Task: estimate the HISS result for Si substituting for Ga in Ti4Ru5Ga in P4/mmm (1 in 4).
Answer: D(E) averaged from about 0.4 eV below to about 0.4 eV above EF 0.136 states/eV per atom

Q: What does DFT-LDA give for rhombohedral Sr2Pd3Ge in R-3m?
A: The D(E) averaged from about 0.4 eV below to about 0.4 eV above EF is 0.436 states/eV per atom.